{"formula": "Ba1 Ga5", "sg": "P6/mmm", "xc": "LDA", "enthalpy of formation [eV/atom]": -0.31}
{"formula": "Au1 Ba2 Cu1 O4", "sg": "C2/m", "xc": "SCAN+rVV10", "remark": "doubtful: it includes the strain energy of another functional's geometry", "enthalpy of formation [eV/atom]": -1.79}